Computed values

compound & symmetry & system & theory & remark & result \\
\hline
Cd2Si2PAs3 & C2 & P1 order with 67% unlike pairs & r²SCAN & - & mean atomic volume 23.2 Å^3/atom \\
KLaHf2O6 & Fm-3m & - & GGA-PBEsol & - & mean atomic volume 13.6 Å^3/atom \\
trigonal Mg3HgSe3Te & P3m1 & - & TASK & - & electron effective mass m* 0.22 m0 \\
trigonal PbCd2S3 & P-3m1 & - & r²SCAN & - & harmonic mean of the directional hole effective masses 0.546 m0 \\
InAlS2 & C2/c & - & SevenNet-l3i5 (machine-learned potential) & doubtful: it relaxed to a cell whose proportions differ from the given one's by over 8% & mean atomic volume 26.0 Å^3/atom \\
Sc3FeGa3Ge2 & P-62m & -1% biaxial strain in the (10-10) plane & GGA-PBEsol & - & density of states within about 0.2 eV of the Fermi energy 0.364 states/eV per atom; total energy per atom referenced to zero strain 2.306 meV/atom; avg. in-plane stress (+ = tension) -2.193 GPa \\
tetragonal Al4Ga2P3Sb3 & P-4m2 & -3.6% (001) biaxial strain, out-of-plane dimension fixed & r²SCAN & - & electron effective mass m* 0.27 m0 \\
hexagonal Au2Nb & P6/mmm & - & r²SCAN & - & Debye temperature (elastic) 273.8 K \\
monoclinic In2SrBa2As4 & C2/m & +2.4% (001) biaxial strain, out-of-plane dimension fixed & GGA-PBEsol & - & calculated electronic band gap 0.00 eV \\
Ba2SrHf3O9 & Cmmm & - & SevenNet-0 (machine-learned potential) & - & mean atomic volume 14.6 Å^3/atom \\
rhombohedral BiAlRbH & R3m & - & HSE & - & mean atomic volume 29.2 Å^3/atom \\
tetragonal Ni5GeSi & P4/mmm & - & GGA-PBEsol & - & calculated electronic band gap 0.00 eV \\
orthorhombic SnHf2GeO8 & Pmmm & - & GGA-PBEsol & - & mean atomic volume 11.6 Å^3/atom \\
trigonal AlGa3TeSe3 & P3m1 & under 1 GPa pressure & TM & - & calculated lowest direct band-gap energy E_dir 0.891 eV \\
cubic CoW2Ta & Fm-3m & - & PET-OMat-S (machine-learned potential) & not the ground state & lowest Γ-point phonon frequency excluding acoustic modes (imaginary reported as negative) 123.1 cm^-1 \\
trigonal TiHf3P4 & P-3m1 & - & TM & doubtful: it includes the strain energy of another functional's geometry & ΔHf -1.32 eV/atom \\